DFT results

Formula & Space group & System & Functional & Remark & Result \\
\hline
otherwise H-terminated Si(110) & - & reaction SiHCl3(g) → SiCl3* + H* (dissociative adsorption) at two top atoms that surface each other across a trough (bare Si and bare Si), 1.25 nm² surface cell & transition-state theory on HSE06-D3(BJ)//r2SCAN+rVV10 & r2SCAN+rVV10 missed its lab check on barriers & log10[k(800 °C)/s⁻¹], starting from the adsorbed state 11.7; log10[k(1000 °C)/s⁻¹], starting from the adsorbed state 11.8 \\
the reaction Ru(CH3)Cp(CO)2(g) + 6 NH3(g) → Ru(s) + 6 HCN(g) + 2 CO(g) + 10 H2(g) & - & - & ωB97M-V with measured sublimation enthalpies & this method missed its lab check & 298 K reaction enthalpy 11.22 eV \\
Nb on W's site beside N on Se's site in free-standing monolayer 2H-WSe2 & - & - & rev-vdW-DF2 & not checked against measurements & E$_{bind}$ (isolated defects minus complex) for neutral defects 0.25 eV \\
free pair of neutral manganese and tellurium atoms & - & lowest state identified, spin-unrestricted SCF & scalar-relativistic r2SCAN & - & expectation value of the total spin-squared operator S² at r = 1.3 Å 8.76; expectation value of the total spin-squared operator S² at r = 1.4 Å 8.77; expectation value of the total spin-squared operator S² at r = 1.5 Å 8.80; expectation value of the total spin-squared operator S² at r = 1.6 Å 8.80; expectation value of the total spin-squared operator S² at r = 1.8 Å 8.82; expectation value of the total spin-squared operator S² at r = 2 Å 8.84 \\
gaseous LuI & - & name: lutetium monoiodide & ωB97M-V//ωB97X-D3(BJ) & more diffuse functions might bind the anion more & energy of the relaxed anion relative to the anion at the neutral geometry -0.09 eV \\
bare Cu(111) & - & surface Cu atom (bonded to 9 Cu, and to N of the adsorbate; 0.2 Å above the adsorbate-free surface's top heavy atom) beside intact adsorbed HNMe2, coverage 1.14 per nm² & r2SCAN ΔSCF on r2SCAN+rVV10 geometries & its lab check passed, but had no case like this & Cu 2p3/2 binding energy (referenced to the Fermi level, calibrated to one measured line) 932.48 eV; Cu 2p3/2 core-level shift with respect to the substrate line -0.33 eV; initial-state Cu 2p3/2 chemical shift referenced to the substrate signal -0.23 eV; core-hole screening contribution to the Cu 2p3/2 BE shift relative to the substrate signal -0.10 eV \\
bare Mo(110) & - & C atom (in C4H9S; bonded to 2 H and 2 C; the higher in binding energy of 2 such) of reacted BuSH (split into C4H9S (on Mo) and H (on Mo)), coverage 0.89 per nm² & r2SCAN on r2SCAN+rVV10 geometries & other products may be lower & Bader atomic charge q(C) in the electronic ground state 0.06 e; q$_{Bader}$(C) with the core hole (hole charge included) -1.05 e; core-hole-induced increase in the adsorbate's Bader electron count (overestimates CT) 0.47 \\
a-GaZnO (Ga:Zn = 1:5) & - & Zn atom (bonded to 4 O; to 3 O without the defect; 3.78 Å from the defect) at an O vacancy (charge 0; the missing O was bonded to 4 Zn; nearest metals Zn at 1.5 Å, Zn at 1.6 Å, Zn at 2.3 Å, Zn at 2.4 Å and Zn at 3.6 Å) & r2SCAN meta-GGA & such values missed their lab check; a learned potential made the glass & ⁶⁷Zn NMR quadrupolar coupling parameter C_Q 40.3 MHz; quadrupole asymmetry parameter η 0.75 \\
cubic indium arsenide (InAs) & F$\bar{4}$3m & under [100] uniaxial tensile stress & RPBE & the same calculation in r2SCAN missed its lab check & tensile σ$_{ideal}$ (first true-stress peak) 11.7 GPa \\
gaseous Ta(CH3)3Cl & - & - & ωB97M-V//ωB97X-D3(BJ) & - & 2S+1 (ground state) 2 \\
orthorhombic Ca$_2$Hg & Pnma & geometry optimized at the r²SCAN level, axis convention b < a < c & DFT (PBEsol) & - & ballistic-limit conductance per cross-sectional area, current crossing the (111) plane 0.386 ×10¹⁵ S/m² \\
N on O's site in a stack of amorphous HfO2 between TaN(001) electrodes with 4.8 more O per nm² & - & 2.1 Å from the electrode's outer plane at interface 1, at a site bonded to 2 Hf + 1 Ta, 8.0×10¹³ per cm² & DFT (PBEsol) & one site in one model; includes a wider rearrangement of the stack; not checked against measurements & formation energy with the electron reservoir at the electrode Fermi level and N$_2$ and O$_2$ molecules as the atomic reservoirs 2.90 eV \\
a-TiSi$_2$ & - & rapidly cooled from the liquid state & DFT (PBEsol) & a learned potential made the glass & separation of the closest pair of Ti atoms 2.66 Å; separation of the closest Ti–Si pair 2.40 Å; separation of the closest pair of Si atoms 2.29 Å \\
low-density a-InGaZnO$_4$ (ρ = 4.75 g/cm³) & - & Ga atom (neighbours O at 1.82, 1.82 and 1.88 Å; nearest metal In at 3.14 Å; 1.74 Å from the defect) with the most spin in its sphere at an O vacancy (charge +1; the missing O was bonded to 2 In and 1 Ga; nearest metals Ga at 1.7 Å, In at 2.3 Å, In at 2.3 Å, Ga at 3.3 Å and Zn at 3.3 Å) & HSE06 on r2SCAN geometries & not checked against measurements; a learned potential made the glass; this method's Ga and In couplings were 30 to 70% too small in two measured radicals; the isotropic part lacks core polarization; this form is never the stable one in HSE06 & A$_{iso}$(⁶⁹Ga) 2036 MHz; ⁶⁹Ga principal HFCC (smallest in magnitude) 1978 MHz; ⁶⁹Ga hyperfine principal value (intermediate in magnitude) 1980 MHz; principal value of A(⁶⁹Ga) with the largest magnitude 2150 MHz \\
quartz-type germanium dioxide & - & V$_{O}$–V$_{O}$ center, charge +1, spin 1/2, about C1 symmetry, nucleus: Ge with 3 O at 1.76 to 1.77 Å and 1 Ge at 2.56 Å, 2.56 Å from the atom with the most spin & DD-PBE0 on HSE06 geometries & this charge is never the stable one & germanium-73 quadrupole coupling constant (QCC) 25.8 MHz; Voronoi atomic spin population ρ 0.183 electrons \\
rearranged OH-terminated amorphous Al$_2$O$_3$ with 5.4 OH/nm² replaced by F & - & 1.11 nm² surface cell & r2SCAN+rVV10 & a rebuilt layer, which a real surface needn't reach; from a provisional projection; one patch of a glass that a learned potential made & mean ICOHP of the intact Al–O back bonds before modification, for surface Al bonded to 1 F of the added atoms -5.59 eV; mean ICOHP of the intact Al–O back bonds after modification, for surface Al bonded to 1 added F -5.59 eV \\